Simulation summary

Crystal; System; Method; Remark; Mean energy of the Bi s level in the conduction band (above the valence band edge) [eV]; Bottom of the Bi s level in the conduction band (above the valence band edge) [eV]; Top of the Bi s level in the conduction band (above the valence band edge) [eV]; Filling of the Bi s level in the conduction band [%]; Share on Bi of the Bi s level in the conduction band [%]
Bi-doped diamond (Fd-3m) with [Bi] = 2.8×10²¹ cm⁻³ (1.56 at.% on C sites); periodic array of neutral dopants, at the undoped r2SCAN lattice, no spin-orbit coupling; HSE06 on r2SCAN geometries; not checked against measurements; 5.14; 5.12; 5.15; 0.0; 35
Bi-doped diamond (Fd-3m) with [Bi] = 5.5×10²¹ cm⁻³ (3.12 at.% on C sites); periodic array of neutral dopants, at the undoped r2SCAN lattice, no spin-orbit coupling; LAK on r2SCAN geometries; "not checked against measurements; its carriers are neither clearly free nor bound"; 4.20; 3.82; 4.53; 35; 36